{"compound": "Sr14Al8Ge3", "space_group": "R-3", "method": "DFT-r2SCAN", "bandgap pressure coefficient αP [meV/GPa]": -20.8, "theoretical slope of Eg versus the natural logarithm of volume [eV]": 0.64, "theoretical volume deformation potential of the minimum direct band gap [eV]": 0.69, "K [GPa]": 30.8}